At the RPBE level, an AlB2-type ZrB2(11-20) slab (6.3 Å film) (remark: doubtful: the k-mesh, or the interpolation on it, may be too coarse) shows a density of states within about 0.2 eV of the Fermi level of 0.367 states/eV per atom. At the r2SCAN+SOC level, a CaPtGa(010) slab (space group Pnma) (8.8 Å film) shows a density of states within about 0.2 eV of the Fermi level of 0.531 states/eV per atom. According to GGA-PBE, a CuS2(100) slab (space group Pnnm) (7.1 Å film) has a density of states within about 0.2 eV of the Fermi level of 0.631 states/eV per atom. At the GGA-PBE level, a TiSe(001) slab (space group Pnma) (9.4 Å film) shows a density of states within about 0.2 eV of the Fermi level of 1.162 states/eV per atom.